Simulation summary

## wurtzite AlN, Zn_Al-Ti_Al pair, charge +1, spin 1/2, about Cs symmetry, nucleus: N with 3 Al at 1.85 to 1.88 Å and 1 Zn at 1.95 Å, 3.29 Å from the atom with the most spin, mean of 2 alike
r²SCAN on HSE06 geometries results
remark: in a test radical the isotropic part was over 25% off the all-electron value
¹⁴N Fermi contact hyperfine constant: 4.41 MHz
axial part b of the ¹⁴N hyperfine interaction (A∥ = a_iso + 2b): 4.01 MHz